DFT results

ordered W0.75Mo0.25S2 [Imm2], -3% biaxial strain parallel to (010), zero out-of-plane strain
functional: r2SCAN+D3(BJ)
remark: doubtful
electron effective mass: 0.48 m_e

MgSc2SiSe6 [R-3]
functional: DFT-PBEsol
electron effective mass: 0.85 m_e

Ge3Cl4Br2 [P-3m1]
functional: r2SCAN+rVV10
electron effective mass: 0.56 m_e

C6H8N2O2 [P21/c]
functional: OFR2
electron effective mass: 2.57 m_e

C10H24Cu2N4O8 [P-1], at 1 GPa
functional: rVV10
remark: not the ground state; doubtful: two programs disagree under rVV10
electron effective mass: 3.12 m_e

C3H3IN2O3 [P21/m]
functional: r2SCAN+rVV10
remark: doubtful
electron effective mass: 7.34 m_e

C4Br4S3 [P-1], +1.5% biaxial strain parallel to (010), zero out-of-plane strain
functional: r2SCAN+D3(BJ)-ATM
electron effective mass: 1.53 m_e

sodium indium iodide NaIn4I5 [R-3m]
functional: DFT-HSE06
electron effective mass: 0.42 m_e

Ga2B6N5P3 [P3m1]
functional: DFT-PBEsol
remark: doubtful: the gap is so narrow that the bands may be inverted
electron effective mass: 0.40 m_e

Zn2LuSbO6 [C2/m]
functional: DFT-PBEsol
electron effective mass: 0.25 m_e

lithium lutetium scandium telluride Li4LuSc3Te8 [C2/m]
functional: MS1
electron effective mass: 0.40 m_e

lithium silver chromium oxide LiAgCrO4 [I-4]
functional: vdW-DF2
electron effective mass: 2.18 m_e